Computed values

At the PBEsol level, a neutral Mg vacancy (site 1 of 3) in magnesium orthogermanate in Imma (28-atom supercell, elemental reference states) shows a defect formation energy of 9.02 eV. At the LDA level, the SnNiSb2 (11-20) surface in R3m (6.3 Å thick film) shows a mean NN distance of 2.562 Å, a distance between the top and bottom atomic planes of the slab of 4.678 Å and a minimum nearest-neighbour distance of 2.382 Å. According to PBE, Y2AsPO8 in I-4m2 has a volume of 12.9 Å³ per atom. At the PET-OMat-S (machine-learned potential) level, a neutral Si vacancy in SiAl2 in P-3m1 (27-atom cell, Al-rich) shows a defect formation energy of -0.01 eV. At the PBE level, SnZn2GeO6 in R3 shows a volume of 11.1 Å³ per atom. At the PW91 level, a (001)-oriented film of InSc2N3 (≈10-Å-thick layer, film plane {110} in the underlying cubic frame) shows an electron affinity χ of 3.12 eV. According to LDA, the BiTlSeTe (11-20) surface in R3m (6.5 Å thick film) has an electron affinity χ of 4.43 eV. According to PBEsol, substitutional B on the C site in Hf2CN in P4/mmm (12.5% B doping) has a lattice constant a of 3.224 Å, a c lattice constant of 4.554 Å, a ⟨d⟩ from the doped site to its 6 NNs of 2.297 Å and a volume change per atom of 0.650 %. At the PBE level, In3AlN4 in Pmmm shows a Voigt–Reuss–Hill shear modulus of 107.4 GPa and a VRH Young's modulus of 267.7 GPa. According to HSE06@PBE, a sheet of Hf2SSe3 in Pm (1 layer) has an ionization potential (IP) of 6.14 eV. At the PBE+D3(BJ) level, substitutional N on the O site in ice VIII (water) (25% N doping) (remark: doubtful) shows a maximum site-projected spin moment of 0.594 μ_B. At the LDA+U level, ordered Zr0.25Ti0.75O2 in C222 shows an alloy formation enthalpy from the I41/amd parent compounds TiO2 and ZrO2 of 16.66 meV/atom.